First-principles data

Formula & Symmetry & Case & Theory & Remark & Defect formation energy [eV] \\
\hline
intermetallic YSc7 & Fm-3m & neutral Sc monovacancy (VSc) (next to 10 Sc and 2 Y), 32-atom cell, Y-rich & PBEsol & - & 1.88 \\
SrHOI & P63mc & neutral I self-interstitial (I_i), 32-atom cell, from the pure elements & r2SCAN & - & 2.15 \\
YTlP2Se6 & P21 & neutral Se monovacancy (VSe) (site 2 of 6), 40-atom cell, from the pure elements & r2SCAN & - & 0.84 \\
intermetallic TiPd9Al2 & P4/mmm & neutral Ti monovacancy (VTi), 48-atom cell, from the pure elements & HSE06 & doubtful: it includes the strain energy of another functional's geometry & 3.56 \\
CaAu2Ge2 & I4/mmm & neutral Ca-on-Au antisite, 25-atom cell, from the pure elements & PET-OMAD-S (machine-learned potential) & - & -0.28 \\
ordered PbSe0.25Te0.75 & Pmmm & neutral Pb monovacancy (VPb) (site 3 of 3), 32-atom cell, from the pure elements & vdW-DF2 & doubtful: it includes the strain energy of another functional's geometry & 1.56 \\
ordered Ta0.75Nb0.25W2 & P3m1 & neutral W monovacancy (VW) (site 1 of 8), 36-atom cell, from the pure elements & r2SCAN+rVV10 & doubtful: it includes the strain energy of another functional's geometry & 4.37 \\
HfTi5C3N3 & P4mm & neutral C vacancy (site 3 of 3), 48-atom cell, from the pure elements & TM & doubtful: it includes the strain energy of another functional's geometry & 1.15 \\
ordered K0.2Na0.8I & Immm & neutral I monovacancy (VI) (site 2 of 3), 30-atom cell, from the pure elements & HSE06 & - & 3.75 \\
YScO2 (yttrium scandium oxide) & R-3m & neutral Sc monovacancy (VSc), 28-atom cell, from the pure elements & MS-B86bl & doubtful: it includes the strain energy of another functional's geometry & 2.50 \\
SrCuMnSe3 (strontium copper manganese selenide) & P21/m & neutral Se monovacancy (VSe) (next to 3 Mn), 24-atom cell, from the pure elements & PET-OMat-S (machine-learned potential) & - & 1.12 \\
AgNi5Te8 (silver nickel telluride) & I-4m2 & neutral Ni monovacancy (VNi) (4-fold site), 28-atom cell, from the pure elements & PBEsol & - & 0.29 \\
intermetallic HfRhNi2 & P4/mmm & neutral Hf monovacancy (VHf), 32-atom cell, from the pure elements & r2SCAN+rVV10 & - & 5.30 \\
Ge9C & Cm & neutral Ge self-interstitial (Ge_i), 30-atom cell, Ge-rich & HSE06 & doubtful: it includes the strain energy of another functional's geometry & 1.92 \\
Ga9NAs8 & P31m & neutral As-on-Ga antisite (site 1 of 4), 36-atom cell, from the pure elements & r2SCAN+D3(BJ) & doubtful: it includes the strain energy of another functional's geometry & 1.68 \\
LaNi2Al3 & P6/mmm & neutral La vacancy, 36-atom cell, from the pure elements & r2SCAN & - & 4.64 \\